Formula  Space group  Case  Theory  Result
2H-tungsten(IV) selenide  P6$_3$/mmc, #194  nitrogen interstitial  r2SCAN+rVV10  r$_{min}$(N–Se), charge state q = -1 1.88 Å
wurtzite cadmium(II) selenide  P6$_3$mc, #186  nitrogen dopant on a selenium site  HSE06  r$_{min}$(N–Se), charge state q = +2 1.85 Å; off-centre displacement of the N atom at charge +2 1.35 Å; r$_{min}$(N–Cd), charge state q = 0 2.17 Å; off-centre displacement of the N atom at charge 0 0.46 Å